Calculated properties

HISS gives a gallium vacancy near the interface of Al2O3 with the As-terminated (001) surface of In0.5Ga0.5As (8.4 Å into the In0.5Ga0.5As from interface 2, the lower As-terminated (001) face of In0.5Ga0.5As against Al2O3, at a site bonded to 4 As) (remark: one site in one model; the defect moves or rebonds away from this site; not converged with the cell's size; the same calculation in HSE06 missed its lab check) a transition level above valence band of In0.5Ga0.5As (+1/-3) of 0.76 eV.